First-principles data

Within RPBE at r2SCAN's lattice, the Ge_Al-C_O complex in corundum (Al2O3) (charge -1, C1 symmetry, local vibrational mode: the 2nd highest of 2) (remark: its lab check passed, but had no case like this) is found to have a harmonic wavenumber of 948 1/cm.